hybrid DFT (HSE06) predicts that Cd3SSe2(10-10) (P63mc) (7.3-Å-thick slab) has a calculated smallest direct gap of 2.225 eV. HSE06+D3(BJ) gives a two-dimensional structure of ruthenium diselenide (C2/m) (1 monolayer) a calculated smallest direct gap of 1.341 eV. DFT-LDA gives RbGeO6I(11-20) (P312) (10.1-Å-thick slab) a calculated smallest direct gap of 1.257 eV. r²SCAN+D3(BJ) gives a two-dimensional structure of HfPtS4 (C2/m) (2-layer-thick film) a calculated smallest direct gap of 1.657 eV. hybrid DFT (HSE06) gives Si3Ge2Sn (Cm) a calculated smallest direct gap of 1.024 eV. hybrid DFT (HSE06) predicts that the (100) surface of InGa4PAs4 (Imm2) (8.1 Å film) has a calculated smallest direct gap of 1.836 eV. N12 predicts that R-Nb2O5 (C2/m) has a calculated smallest direct gap of 2.985 eV. Experimentally, Nb2O5 (orthorhombic, Pbam) has a band gap of 3.5 eV. DFT (PBEsol) gives the (001) surface of GaVO4 (C2/m) (18.6 Å film) a calculated smallest direct gap of 2.207 eV.